DFT results

HSE06+SOC predicts that electrons as charge carriers in Al2GeN4Zn (I-42m) has a highest power factor over relaxation time (with a coefficient of at least 100 microvolt per K, 600 K) of 6.2 ×10¹⁰ W/(m K² s) and a highest power factor over relaxation time (with a coefficient of at least 100 microvolt per K, 900 K) of 15 ×10¹⁰ W/(m K² s).

r2SCAN+SOC gives Cu2S2Se2SiZn (Fmm2) a undoped conductivity over relaxation time (a, 900 K) of 0.0052 ×10¹⁸ per Ω m s, a undoped conductivity over relaxation time (b, 900 K) of 0.0042 ×10¹⁸ per Ω m s and a undoped conductivity over relaxation time (c, 900 K) of 0.0035 ×10¹⁸ per Ω m s.